According to r²SCAN molecular dynamics, the recoil ejection of AlF from the surface of initially clean Al(111) with 1.2 F atoms added per nm² (single 2.57 eV recoil event, entire AlF fragment knocked perpendicularly away from the surface, initially held by 6 Al–Al bonds with its Al atom 1.69 Å lower than the highest atom, lateral cell area 0.83 nm², 0 K) has a restoring force on AlF at 16.17 fs of 0.45 eV/Å, a restoring force on AlF at 33.45 fs of 1.21 eV/Å, a restoring force on AlF at 52.62 fs of 1.37 eV/Å, a restoring force on AlF at 75.51 fs of 1.08 eV/Å, a restoring force on AlF at 108.2 fs of 0.50 eV/Å and a restoring force on AlF at 157.23 fs of 0.20 eV/Å.